Simulation summary

PBE0-D3(BJ)/SMD//B3LYP-D4 run on aqueous cleavage of the Al-O bond of Al(OH)2(H2O)-OSi(OH)3 (a cluster model of a silicate of Al) by two HF, with 3 extra waters treated explicitly, 1 mol L⁻¹ preassembled etchant, metal first coordinates the incoming group (remark: this method missed its lab check; the metal has fewer neighbors than in many solids, so may react far more easily than its film; the metal may hold too few waters; ωB97M-V's barriers on metals are below measured ones; forms with a further bridge, which can be much lower, were left out) finished: Gibbs energy of activation at 25 °C taken as the largest increase from the reactants or any preceding minimum = 39.9 kJ mol⁻¹, log10(k_Eyring/s⁻¹) per bond at 25 °C with 1 mol/L pre-associated etchant = 5.8
r2SCAN-D4/SMD//B3LYP-D4 run on aqueous cleavage of the Si-O bond of SiF2-O in the ring SiF2O(SiH2O)4 (a cluster model of SiO2) by F⁻, 3 additional explicit water molecules, 1 M etchant, associative pathway, not the lowest path found (remark: this method missed its lab check) finished: Gibbs energy of activation at 25 °C taken as the largest increase from the reactants or any preceding minimum = 37.7 kJ mol⁻¹
LC-ωPBE-D3(BJ)/SMD//B3LYP-D4 run on Si-N bond breaking by OH⁻(aq) in SiCN modeled as a Si(NH2)3-N(CH3)SiH3 cluster, 3 additional explicit water molecules, 1 M etchant, associative pathway, not the lowest path found (remark: this method missed its lab check; ωB97M-V's Si-N barriers are far below those from measured etch rates) finished: Gibbs energy of activation at 25 °C taken as the largest increase from the reactants or any preceding minimum = 70.7 kJ mol⁻¹
PBE0-D3(BJ)/SMD//B3LYP-D4 run on the aqueous cleavage of the Si-H bond of SiH(SiH3)2-H (a cluster model of silicon) by OH⁻ with N(CH3)4⁺, 3 further explicit waters, etchant at 1 mol/L, its parts already together, associative path (remark: this method missed its lab check; rough, as its top isn't a saddle) finished: Gibbs energy of activation at 25 °C taken as the largest increase from the reactants or any preceding minimum = 69.0 kJ mol⁻¹, log10(k_Eyring/s⁻¹) per bond at 25 °C with 1 mol/L pre-associated etchant = 0.7
r2SCAN-D4/SMD//B3LYP-D4 run on HF-aided reaction of liquid water with SiH2(SiH3)-Br (a cluster model of silicon after a halogen etch) that breaks the Si-Br bond, explicit solvation by 3 further H2O, 1 mol dm⁻³ etchant, direct mechanism involving no adduct, as an alternative to the lowest route found (remark: this method missed its lab check; rough, as a constrained structure stands in for a saddle) finished: Gibbs energy of activation at 25 °C taken as the largest increase from the reactants or any preceding minimum = 45.9 kJ mol⁻¹
DLPNO-CCSD(T)/CBS//B3LYP-D4 plus ωB97M-V/SMD solvation run on the aqueous cleavage of the Si-C bond of Si(OH)3-C≡CH (a cluster model of a low-k film, as made or after a plasma) by water, 3 further explicit waters, in pure water, associative path (remark: this method missed its lab check) finished: Gibbs energy of activation at 25 °C taken as the largest increase from the reactants or any preceding minimum = 117.9 kJ mol⁻¹, log10 of the per-bond transition state theory rate in s⁻¹ at 25 °C in pure H2O = -7.9
PBE0-D3(BJ)/SMD//B3LYP-D4 run on Ge-H scission by HF2⁻ (aq., GeH(SiH3)F-H cluster for SiGe), explicit solvation by 3 further H2O, 1 mol dm⁻³ etchant, direct mechanism involving no adduct, as an alternative to the lowest route found (remark: this method missed its lab check; ωB97M-V's barriers for Ge and SiGe are far above those from measured etch rates) finished: Gibbs energy of activation at 25 °C taken as the largest increase from the reactants or any preceding minimum = 122.3 kJ mol⁻¹
r2SCAN-D4/SMD//B3LYP-D4 run on cleavage of the W–O bond by HBr in water for the WO2(OH)-OWO2OH cluster model of WO3, with 3 extra waters treated explicitly, 1 mol L⁻¹ preassembled etchant, metal first coordinates the incoming group (remark: this method missed its lab check; the metal has fewer neighbors than in many solids, so may react far more easily than its film; the metal may hold too few waters; ωB97M-V's barriers on metals are below measured ones; forms with a further bridge, which can be much lower, were left out) finished: Gibbs energy of activation at 25 °C taken as the largest increase from the reactants or any preceding minimum = 54.4 kJ mol⁻¹, log10(k_Eyring/s⁻¹) per bond at 25 °C with 1 mol/L pre-associated etchant = 3.3
LC-ωPBE-D3(BJ)/SMD//B3LYP-D4 run on reaction of the silicon oxynitride model cluster Si(NH2)3-OSiH3 with HF and H3O⁺ in water to break the Si–O bond, with 3 extra waters treated explicitly, 1 mol L⁻¹ preassembled etchant, via an associative path other than the lowest path identified (remark: this method missed its lab check) finished: Gibbs energy of activation at 25 °C taken as the largest increase from the reactants or any preceding minimum = 104.1 kJ mol⁻¹
LC-ωPBE-D3(BJ)/SMD//B3LYP-D4 run on acid hydrolysis of the Si–O bond in the SiO2 cluster model Si(OH)F2-OSi(OH)3 by aqueous H3O⁺, plus 3 explicit H2O, etchant conc. 1 M, proceeding associatively (remark: this method missed its lab check; probably too high, as the hydronium must stay beside the bond) finished: Gibbs energy of activation at 25 °C taken as the largest increase from the reactants or any preceding minimum = 73.7 kJ mol⁻¹, decadic logarithm of the Eyring–Polanyi rate per bond in s⁻¹ at 25 °C with etchant at 1 mol dm⁻³ = -0.1
ωB97M-V/C-PCM//B3LYP-D4 run on breaking of the Hf-O bond in a cluster model of HfO2, Hf(OH)3-OHf(OH)3, on reaction with Cl⁻ in the aqueous phase, 3 additional explicit water molecules, 1 M etchant, pathway in which the metal first binds the incoming group (remark: this method missed its lab check; the metal has fewer neighbors than in many solids, so may react far more easily than its film; the metal may hold too few waters; ωB97M-V's barriers on metals are below measured ones; forms with a further bridge, which can be much lower, were left out) finished: Gibbs energy of activation at 25 °C taken as the largest increase from the reactants or any preceding minimum = 72.2 kJ mol⁻¹, decadic logarithm of the Eyring–Polanyi rate per bond in s⁻¹ at 25 °C with etchant at 1 mol dm⁻³ = 0.1
ωB97M-V/SMD//B3LYP-D4 run on aqueous-phase Si–O bond scission in the SiO2 model cluster Si(OSiH3)F2-OSiH3 by H2O with the assistance of H2PO4⁻, plus 3 explicit H2O, etchant conc. 1 M, proceeding associatively (remark: this method missed its lab check) finished: Gibbs energy of activation at 25 °C taken as the largest increase from the reactants or any preceding minimum = 40.9 kJ mol⁻¹, decadic logarithm of the Eyring–Polanyi rate per bond in s⁻¹ at 25 °C with etchant at 1 mol dm⁻³ = 5.6, log k_2 (Eyring, per bond, k_2 in M⁻¹ s⁻¹, 25 °C, infinite dilution) = 5.6
r2SCAN-D4/SMD//B3LYP-D4 run on oxidative attack of aqueous H2O2, together with NH3, on the Si–Ge bond of the SiGe model cluster Si(GeH3)(OH)2-GeH3, 3 more explicit waters, c(etchant) = 1 mol/L, etchant preassembled, oxidation in multiple steps (remark: this method missed its lab check; ωB97M-V's barriers for Ge and SiGe are far above those from measured etch rates) finished: Gibbs energy of activation at 25 °C taken as the largest increase from the reactants or any preceding minimum = 32.9 kJ mol⁻¹, log10(k_Eyring/s⁻¹) per bond at 25 °C with 1 mol/L pre-associated etchant = 7.0
ωB97M-V/SMD//B3LYP-D4 run on Si–O bond cleavage in Si(OSiH3)2(OH)-OSiH3 (SiO2 cluster model) by HO2⁻ in aqueous solution with the anion's O–O bond left intact, plus 3 explicit H2O, etchant conc. 1 M, proceeding associatively (remark: this method missed its lab check) finished: Gibbs energy of activation at 25 °C taken as the largest increase from the reactants or any preceding minimum = 65.7 kJ mol⁻¹, decadic logarithm of the Eyring–Polanyi rate per bond in s⁻¹ at 25 °C with etchant at 1 mol dm⁻³ = 1.3, log k_2 (Eyring, per bond, k_2 in M⁻¹ s⁻¹, 25 °C, infinite dilution) = 4.4
r2SCAN-D4/SMD//B3LYP-D4 run on the aqueous oxidation of the Si-H bond of SiH2(SiH3)-H (a cluster model of silicon) by HO2⁻, 3 further explicit waters, etchant at 1 mol/L, multistep oxidation (remark: this method missed its lab check) finished: Gibbs energy of activation at 25 °C taken as the largest increase from the reactants or any preceding minimum = 38.5 kJ mol⁻¹, decadic logarithm of the Eyring–Polanyi rate per bond in s⁻¹ at 25 °C with etchant at 1 mol dm⁻³ = 6.0
r2SCAN-D4/SMD//B3LYP-D4 run on the aqueous cleavage of the Al-O bond of [Al(OH)3-OSi(OH)3]⁻ (a cluster model of a silicate of Al) by F⁻, 3 further explicit waters, etchant at 1 mol/L, a path on which the metal first binds the new group (remark: this method missed its lab check; continuum solvation is poor at so high a charge; the metal has fewer neighbors than in many solids, so may react far more easily than its film; the metal may hold too few waters; ωB97M-V's barriers on metals are below measured ones; forms with a further bridge, which can be much lower, were left out) finished: Gibbs energy of activation at 25 °C taken as the largest increase from the reactants or any preceding minimum = 41.8 kJ mol⁻¹, decadic logarithm of the Eyring–Polanyi rate per bond in s⁻¹ at 25 °C with etchant at 1 mol dm⁻³ = 5.5